DFT results

Task: estimate the HSE06 result for Al₆ZnAg₃ (P3̄m1, No. 164).
Answer: mean density of states in a window of roughly ±0.2 eV centred on EF 0.232 states/eV per atom

Q: What does HSE06 give for FeCoNi2 (P-3m1)?
A: The net magnetization is 1.6 μB/atom.

Q: What does PBEsol give for a (101̄0)-oriented surface of IrSc₃O (R3̄c, No. 167) (thickness t = 3.5 Å)?
A: The specific surface energy is 1.4 J/m².

Task: estimate the r2SCAN+D4 result for the (010) surface of Ag2SiSeTe2 (Cmc21) (11.1 Å film) (remark: doubtful: it includes the strain energy of another functional's geometry).
Answer: specific surface energy 0.3 J/m²

Task: estimate the WC result for La substituting for Sr (10-fold site) in Sr3AlO4F (I4/mcm) (1 in 12) (remark: doubtful: it includes the strain energy of another functional's geometry).
Answer: energy of substitution 1.8 eV

Q: What does HSE06 give for the (110) surface of LaYAl2 (P4/mmm) (20.6 Å film)?
A: The work function Φ is 3.0 eV.

Task: estimate the PBEsol result for a neutral As_Sb center (next to 4 Al) in ordered In₀.₂₅Al₀.₇₅As₀.₂₅Sb₀.₇₅ (Pm, No. 6) (32-atom host supercell).
Answer: computed E_gap (HOMO-LUMO) 0.159 eV

Task: estimate the PBEsol result for VScYAsO₈ (I4̄m2, No. 119).
Answer: bulk modulus B0 143 GPa